Q: What does HSE06-D3(BJ)//r2SCAN+rVV10 give for the etch step (*Si)2(*SiH)SiF + HF(g) + H2O(g) → (*Si)2SiF2 + *SiH2 + H2O(g) (HF breaking the Si-Si dimer bond, with H2O as the proton's relay; doped with P; P in place of a subsurface Si, two bonds from the site) on Si(100)-(2×1), with one H on each dimer atom (1.18 nm² cell) (remark: a state is metallic, and so sensitive to the k-mesh; its electronic state is in doubt; its k-points omit Γ, so the gap may be too wide)?
A: The calculated pre-reaction bandgap of the thin slab with surface states is 0.00 eV.

Task: estimate the r2SCAN+rVV10 result for the etch step (*CH2)SiF2(CH3) + HCl(g) → *CH3 + SiClF2(CH3)(g) (HCl breaking the last Si-C back bond) on single-silanol-terminated (101) surface of α-cristobalite SiO2 with a hydroxyl density of 4.9 nm⁻² (1.63 nm² cell).
Answer: calculated pre-reaction bandgap of the thin slab with surface states 6.54 eV, calculated HOMO–LUMO gap of the thin slab at the transition state, including surface states 5.79 eV and calculated band gap E_g of the thin slab after reaction (surface states included, any gas-phase product removed) 6.63 eV